Task: estimate the r²SCAN result for Zr6IrSn2 [P-62m].
Answer: dNN(Zr–Ir) 2.68 Å and dNN(Zr–Sn) 3.03 Å

Q: What does r2SCAN+rVV10 give for K2Mg2SeS2 [C2/m]?
A: The dNN(Mg–S) is 2.48 Å, the dNN(Mg–Se) is 2.48 Å and the dNN(K–Se) is 3.19 Å.

Q: What does r²SCAN give for CoBe5 [F-43m]?
A: The nearest-neighbour Be–Be distance is 2.03 Å and the dNN(Co–Be) is 2.39 Å.

Q: What does r²SCAN give for K2Cu3RuF12 [C2]?
A: The dNN(Cu–F) is 1.89 Å, the dNN(Ru–F) is 1.93 Å and the dNN(K–F) is 2.75 Å.

Q: What does r2SCAN+U+rVV10 give for Tl4CrBr7 [C2/m]?
A: The dNN(Cr–Br) is 2.52 Å and the dNN(Tl–Br) is 2.96 Å.

Task: estimate the r²SCAN result for BaIn2Sn6 [Immm].
Answer: nearest-neighbour Sn–Sn distance 2.88 Å, dNN(In–Sn) 3.26 Å and dNN(Ba–Sn) 3.46 Å

Task: estimate the r²SCAN result for LaSi10 [P6_3/mmc].
Answer: nearest-neighbour Si–Si distance 2.37 Å and dNN(La–Si) 3.16 Å

Task: estimate the r²SCAN result for Ba5Ag3 [P4/ncc].
Answer: nearest-neighbour Ag–Ag distance 2.92 Å and dNN(Ba–Ag) 3.44 Å

Task: estimate the r²SCAN result for Ni5IrPt6 [Immm].
Answer: dNN(Ni–Pt) 2.59 Å and dNN(Ni–Ir) 2.67 Å

Task: estimate the r²SCAN result for Ca2Rh5Ga2Sb [P4/mbm].
Answer: dNN(Rh–Ga) 2.46 Å, dNN(Rh–Sb) 2.76 Å and dNN(Ca–Ga) 2.81 Å

Q: What does r²SCAN give for Sr2RhPt3 [R-3m]?
A: The nearest-neighbour Pt–Pt distance is 2.75 Å, the dNN(Rh–Pt) is 2.75 Å and the dNN(Sr–Pt) is 3.22 Å.

Q: What does r²SCAN give for AgAs3S5 [C2/m]?
A: The dNN(As–S) is 2.20 Å and the dNN(Ag–S) is 2.49 Å.

Task: estimate the r2SCAN+rVV10 result for C8H16N2O8S2 [P2_1/c].
Answer: dNN(H–O) 1.02 Å, dNN(H–N) 1.06 Å, dNN(C–H) 1.09 Å, dNN(C–N) 1.34 Å and dNN(O–S) 1.45 Å

Task: estimate the r²SCAN result for V3Cu2 [I4/mmm].
Answer: nearest-neighbour Cu–Cu distance 2.49 Å and nearest-neighbour V–V distance 2.56 Å

Task: estimate the r2SCAN+rVV10 result for BaYAuSe2S [Cmcm].
Answer: dNN(Au–S) 2.55 Å, dNN(Au–Se) 2.59 Å, dNN(Y–S) 2.80 Å and dNN(Ba–S) 3.14 Å

Task: estimate the r2SCAN+rVV10 result for SrLaAuSe3 [Pnma].
Answer: dNN(Au–Se) 2.58 Å, dNN(La–Se) 3.01 Å and dNN(Sr–Se) 3.13 Å